Simulation summary

amorphous In-Ga-Zn oxide (In:Ga:Zn = 3:2:1), O atom (bonded to 4 In; 3.27 Å from the defect) at interstitial H (charge +1; as a hydroxyl; nearest metals Ga at 2.4 Å, In at 2.5 Å, In at 2.8 Å, In at 2.9 Å and In at 3.0 Å); r²SCAN (remark: not checked against measurements; a learned potential made the glass; without the cell's charged background, about 0.2 eV higher per unit of positive charge; with the core hole its sign may differ); ΔE_B(O 1s, initial state) with respect to the pristine-film O average: 0.24 eV; defect-induced initial-state shift in the O 1s binding energy of the same atom: 0.09 eV
amorphous In-Ga-Zn-O (In:Ga:Zn = 1:2:1), O atom (bonded to 1 In, 1 Ga and 1 Zn; 3.52 Å from the defect) at interstitial H (charge +1; as a hydroxyl; nearest metals Ga at 2.4 Å, Ga at 2.5 Å, In at 2.6 Å, Ga at 2.7 Å and In at 3.0 Å); r²SCAN (remark: not checked against measurements; a learned potential made the glass; without the cell's charged background, about 0.2 eV higher per unit of positive charge; with the core hole its sign may differ); ΔE_B(O 1s, initial state) with respect to the pristine-film O average: 0.13 eV; defect-induced initial-state shift in the O 1s binding energy of the same atom: 0.04 eV
amorphous In-Ga-Zn-O (In:Ga:Zn = 1:3:6), O atom (bonded to 2 Ga and 1 Zn; 3.77 Å from the defect) at an O vacancy (charge 0; the missing O was bonded to 1 Ga and 3 Zn; nearest metals Zn at 1.4 Å, Ga at 1.6 Å, Zn at 2.4 Å, Zn at 2.6 Å and Zn at 3.3 Å); r²SCAN (remark: not checked against measurements; a learned potential made the glass; includes a lasting rearrangement of the glass; with the core hole its sign may differ); ΔE_B(O 1s, initial state) with respect to the pristine-film O average: -0.04 eV; defect-induced initial-state shift in the O 1s binding energy of the same atom: -0.26 eV
non-crystalline In-Ga oxide of metal composition In:Ga = 1:2, O atom (bonded to 1 In and 2 Ga; 2.96 Å from the defect) at an O vacancy holding one H (charge +1; as H on metal; the missing O was bonded to 1 In and 3 Ga; nearest metals Ga at 1.9 Å, Ga at 1.9 Å, Ga at 2.2 Å, In at 2.3 Å and Ga at 3.4 Å); r²SCAN (remark: not checked against measurements; a learned potential made the glass; without the cell's charged background, about 0.2 eV higher per unit of positive charge; with the core hole its sign may differ); ΔE_B(O 1s, initial state) with respect to the pristine-film O average: 0.12 eV; defect-induced initial-state shift in the O 1s binding energy of the same atom: 0.30 eV